{"formula": "In4GaTe3Se2", "sg": "C2/m", "case": "neutral Ga-on-Se antisite, 30-atom cell, from the pure elements", "xc": "DFT-r2SCAN", "formation enthalpy [eV]": 0.70}
{"formula": "orthorhombic Ru₆Al₅P", "sg": "Immm, No. 71", "case": "point defect Va_Ru⁰ (next to 7 Al, 1 P and 6 Ru), supercell size: 24 atoms, reference: pure elements", "xc": "DFT-HSE06", "remark": "doubtful: it includes the strain energy of another functional's geometry", "formation enthalpy [eV]": 1.88}
{"formula": "Cd5Hg2S6Se", "sg": "Imm2", "case": "neutral S-on-Hg antisite (next to 4 S), 28-atom cell, from the pure elements", "xc": "DFT-r2SCAN", "remark": "doubtful: the cell, or its vacuum, may be too small for this result", "formation enthalpy [eV]": 1.83}
{"formula": "tetragonal LaGa₆Al", "sg": "P4/mmm, No. 123", "case": "point defect Hᵢ⁰, supercell size: 32 atoms, reference: pure elements", "xc": "MACE-MPA-0 (machine-learned potential)", "remark": "doubtful", "formation enthalpy [eV]": 0.46}
{"formula": "Zr5Ge3N", "sg": "P63/mcm", "case": "neutral N vacancy, 36-atom cell, from the pure elements", "xc": "DFT-HSE06", "remark": "doubtful: it includes the strain energy of another functional's geometry", "formation enthalpy [eV]": 3.03}
{"formula": "Ca3LaAu4", "sg": "Im-3m", "case": "neutral Ca interstitial, 32-atom cell, from the pure elements", "xc": "r2SCAN-L", "remark": "doubtful: it includes the strain energy of another functional's geometry", "formation enthalpy [eV]": 2.93}
{"formula": "hexagonal ScNi₂Al₃", "sg": "P6₃/mmc, No. 194", "case": "point defect Al_Ni⁰, supercell size: 48 atoms, reference: pure elements", "xc": "AM05", "remark": "doubtful: it includes the strain energy of another functional's geometry", "formation enthalpy [eV]": 1.09}
{"formula": "monoclinic CoNi₂Cu₅", "sg": "Pm, No. 6", "case": "point defect Ni_Cu⁰ (next to 11 Cu and 1 Ni), supercell size: 32 atoms, reference: pure elements", "xc": "DFT-HSE06", "remark": "doubtful: it includes the strain energy of another functional's geometry", "formation enthalpy [eV]": -0.12}
{"formula": "tetragonal VRh₆Ga", "sg": "P4/mmm, No. 123", "case": "point defect Va_Rh⁰ (next to 8 Rh and 4 V), supercell size: 32 atoms, reference: pure elements", "xc": "SG4", "remark": "doubtful: it includes the strain energy of another functional's geometry", "formation enthalpy [eV]": 2.77}
{"formula": "monoclinic MoMnF₅", "sg": "C2/c, No. 15", "case": "point defect Va_F⁰ (site 2 of 3), supercell size: 28 atoms, reference: pure elements", "xc": "DFT-r2SCAN", "remark": "doubtful: it includes the strain energy of another functional's geometry", "formation enthalpy [eV]": 5.83}
{"formula": "tetragonal Nb₄FeP", "sg": "P4/mcc, No. 124", "case": "point defect P_Fe⁰, supercell size: 24 atoms, reference: pure elements", "xc": "AM05", "remark": "doubtful: it includes the strain energy of another functional's geometry", "formation enthalpy [eV]": -2.93}
{"formula": "tetragonal Sr₂Rh₄Sn₃Sb", "sg": "P4̄m2, No. 115", "case": "point defect Va_Rh⁰ (site 1 of 3), supercell size: 30 atoms, reference: pure elements", "xc": "DFT-PBEsol", "formation enthalpy [eV]": 0.91}
{"formula": "tetragonal AuCu₃Zn₄", "sg": "P4/mmm, No. 123", "case": "point defect Cu_Au⁰, supercell size: 32 atoms, reference: pure elements", "xc": "DFT-PBEsol", "formation enthalpy [eV]": 0.34}
{"formula": "tetragonal Rh₃Ni", "sg": "I4/mmm, No. 139", "case": "point defect Va_Ni⁰, Rh-rich case, periodic cell with 32 atoms", "xc": "DFT-PBEsol", "formation enthalpy [eV]": 1.81}
{"formula": "rhombohedral Ti₂V₃Fe", "sg": "R3̄m, No. 166", "case": "point defect Fe_V⁰, supercell size: 24 atoms, reference: pure elements", "xc": "optB88-vdW", "remark": "doubtful: it includes the strain energy of another functional's geometry", "formation enthalpy [eV]": -0.64}
{"formula": "monoclinic Zr₂Ta₂WC₅", "sg": "Cm, No. 8", "case": "point defect Va_Zr⁰ (site 1 of 2), supercell size: 30 atoms, reference: pure elements", "xc": "optB88-vdW", "remark": "doubtful: it includes the strain energy of another functional's geometry", "formation enthalpy [eV]": 5.30}
{"formula": "tetragonal La₂Cu₃ZnAl₄", "sg": "P4̄m2, No. 115", "case": "point defect Zn_Cu⁰ (4-fold site), supercell size: 30 atoms, reference: pure elements", "xc": "WC", "remark": "doubtful: it includes the strain energy of another functional's geometry", "formation enthalpy [eV]": -0.29}
{"formula": "trigonal HfZrCN", "sg": "P3m1, No. 156", "case": "point defect Zr_Hf⁰ (site 1 of 3), supercell size: 36 atoms, reference: pure elements", "xc": "DFT-r2SCAN", "formation enthalpy [eV]": 0.04}
{"formula": "tetragonal SnGe₁₁", "sg": "P4̄m2, No. 115", "case": "point defect Va_Ge⁰ (site 1 of 6), Ge-rich case, periodic cell with 24 atoms", "xc": "LAK", "remark": "doubtful: it includes the strain energy of another functional's geometry", "formation enthalpy [eV]": 2.73}
{"formula": "orthorhombic ordered Sn₀.₂Si₀.₈", "sg": "Imma, No. 74", "case": "point defect Va_Si⁰ (site 4 of 4), Si-rich case, periodic cell with 50 atoms", "xc": "DFT-PBEsol", "remark": "doubtful: it relaxed to a cell whose proportions differ from the given one's by over 8%", "formation enthalpy [eV]": 1.70}
{"formula": "tetragonal La₂ScPt₄Ga₃", "sg": "P4̄m2, No. 115", "case": "point defect Va_Pt⁰ (site 2 of 3), supercell size: 30 atoms, reference: pure elements", "xc": "DFT-PBEsol", "formation enthalpy [eV]": 1.99}
{"formula": "Sc3In2AlN6", "sg": "P-3m1", "case": "neutral In vacancy, 36-atom cell, from the pure elements", "xc": "DFT-r2SCAN", "formation enthalpy [eV]": 5.37}
{"formula": "Ni2ZnAl2", "sg": "P4/mbm", "case": "neutral Ni-on-Zn antisite, 30-atom cell, from the pure elements", "xc": "DFT-r2SCAN", "formation enthalpy [eV]": -0.01}
{"formula": "orthorhombic Ti₅Mo₃", "sg": "Pmm2, No. 25", "case": "point defect Bᵢ⁰, Mo-rich case, periodic cell with 32 atoms", "xc": "DFT-HSE06", "remark": "doubtful: it includes the strain energy of another functional's geometry", "formation enthalpy [eV]": -0.43}